- Ge1 O8 Sn3 in P2/m, neutral oxygen vacancy (V_O) (site 1 of 4), 24-atom simulation cell, with respect to the elemental phases: SevenNet-l3i5+D3(BJ) (machine-learned potential) formation enthalpy 4.36 eV
- Ge4STe3 in Pm, neutral Ge vacancy (site 3 of 4), 32-atom cell, from the pure elements: MACE-MPA-0 (machine-learned potential) formation enthalpy 0.12 eV
- chalcopyrite CuInSe2 in I-42d, neutral In vacancy, 32-atom cell, from the pure elements: r2SCAN meta-GGA (remark: doubtful: it includes the strain energy of another functional's geometry) formation enthalpy 2.45 eV
- Mo2GaC MAX phase in P63/mmc, neutral Ga vacancy, 32-atom cell, from the pure elements: PET-OMat-S (machine-learned potential) formation enthalpy 2.15 eV
- tetragonal WSi₂, neutral interstitial hydrogen atom (Hᵢ), 27-atom simulation cell, with respect to the elemental phases: PET-MAD-S 1.6 (machine-learned potential) formation enthalpy 1.55 eV
- D022 NbPd3 in I4/mmm, neutral Nb vacancy, 36-atom cell, Nb-rich: r2SCAN meta-GGA (remark: doubtful: it includes the strain energy of another functional's geometry) formation enthalpy 2.45 eV
- silver indium tin antimonide Ag₉InSnSb in P4mm, neutral silver vacancy (V_Ag) (next to 8 Ag and 4 Sb), 24-atom simulation cell, with respect to the elemental phases: MACE-MPA-0 (machine-learned potential) formation enthalpy 0.37 eV
- hafnium zirconium oxide HfZrO₄ in Pc, neutral oxygen vacancy (V_O) (site 1 of 4), 24-atom simulation cell, with respect to the elemental phases: SevenNet-l3i5 (machine-learned potential) formation enthalpy 6.55 eV
- cadmium mercury zinc telluride CdHgZnTe₃ in Imm2, neutral zinc antisite on the cadmium site (Zn_Cd), 30-atom simulation cell, with respect to the elemental phases: DFT (PBE) formation enthalpy 0.01 eV
- 1T-HfS₂ in P3̄m1, neutral sulfur interstitial (Sᵢ), biaxially strained by -1% in the (0001) plane, supercell of 27 atoms, hafnium-rich: MACE-MPA-0+D3(BJ) (machine-learned potential) formation enthalpy 3.94 eV
- copper indium gallium oxide Cu₄InGa₃O₈ in P2/m, neutral indium antisite on the gallium site (In_Ga) (site 2 of 3), 32-atom simulation cell, with respect to the elemental phases: r2SCAN meta-GGA formation enthalpy 1.28 eV
- Pb2ZrTiO6 in Amm2, neutral O vacancy (next to 2 Ti), 30-atom cell, from the pure elements: WC (remark: doubtful: it includes the strain energy of another functional's geometry) formation enthalpy 4.93 eV